DFT results

[r2SCAN+U] Li4NiWO6 (space group C2): per-atom electron population of the occupied Ni(3d) states = 8.2, nickel 3d band centre (filled states only, valence band top at zero) = -2.60 eV, per-atom electron population of the occupied W(5d) states = 3.0, tungsten 5d band centre (filled states only, valence band top at zero) = -4.97 eV, per-atom electron population of the occupied O(2p) states = 5.1, oxygen 2p band centre (filled states only, valence band top at zero) = -2.85 eV
[r2SCAN] Zr3Ag2In4 (space group C2/m): spectral position of the reflectivity minimum = 520 nm, minimum reflectance of the dip = 43 %
[r2SCAN+rVV10] Ra2PoBr2 (space group P-3m1): in-plane (ab) hole effective mass = 1.8 mₑ, hole eff. mass (c direction) = 26 mₑ
[r2SCAN] CsCl-type MnRh: ⟨V_Bader⟩(Mn) = 10.4 Å3, ⟨V_Bader⟩(Rh) = 17.5 Å3
[r2SCAN shifted to the HSE06 gap] AgZnGaS3 (space group Cm): refractive index n at 46° from [100] (λ = 589 nm) = 2.55, index of refraction for b-polarized light (589 nm) = 2.57, principal refractive index at 589 nm (axis inclined 20° to c) = 2.58
[r2SCAN+rVV10 shifted to the HSE06 gap] ordered BaTe0.25Se0.75 (space group Pmmm): calculated offset of the absorption onset above the band gap = 0.24 eV, optical absorption edge at 10 μm⁻¹ (direct transitions only) = 3.09 eV, direct contribution to the absorption coefficient at 589 nm = 0.00 per μm, maximum theoretical PV efficiency for a 0.5-micrometer-thick absorber (direct absorption only) = 7.2 %
[r2SCAN] BaPd2Al (space group P63/mmc): mean Bader effective charge QB of Ba = 1.25 e, mean Bader effective charge QB of Pd = -1.32 e, mean Bader effective charge QB of Al = 1.40 e
[r2SCAN] Sr2RhIr3Sn4 (space group P-4m2): L* (CIELAB colour) = 79, colour parameter a* = 0.00, CIE b* = 6, colour coordinate C* (CIELAB) = 6
[r2SCAN] Hf3Fe2In3 (space group P-62m): maximum ρλ over the transport axes = 40.1 ×10⁻¹⁶ Ω m², current spin polarisation P = 50 %
[r2SCAN+rVV10] RbLiPaS3 (space group Cmcm): magnetization M = 0.00 Bohr magnetons per atom
[r2SCAN] Nb2CrMn3 (space group R-3m): mean Bader effective charge QB of Nb = 0.74 e, mean Bader effective charge QB of Cr = -0.15 e, mean Bader effective charge QB of Mn = -0.44 e
[r2SCAN] InGa2Sn2 (space group P4/mbm): In-site Vzz = -3.49 ×10²¹ V/m², EFG asymmetry parameter η at the In site = 0.00, absolute value of eQV_zz/h at the indium nucleus = 65.2 MHz, highest zero-field quadrupole resonance frequency of the In nuclei = 10.9 MHz, Ga-site Vzz = 1.98 ×10²¹ V/m², EFG asymmetry parameter η at the Ga site = 0.77